First-principles data

According to HSE, a (010) surface slab of Y2CuTe (film thickness ~11 Å, plane indexed on the ordered lattice) has a calculated band gap of 0.00 eV.

At the GGA-PBEsol level, In substituting for Si (next to 9 Si, 4 Ti and 1 W) in Ti3WSi8 (C222) (1 in 16) shows a substitution energy of 1.81 eV.

According to r²SCAN, a neutral missing Ca atom in Ca2TiVO6 (C2/m) (vs. pure elements, 40 atoms/cell) has a formation energy of 5.62 eV.

At the GGA-PBEsol level, a (001) surface slab of YIr4Ga6 (film thickness ~9 Å, plane indexed on the ordered lattice) shows a work function of 4.71 eV.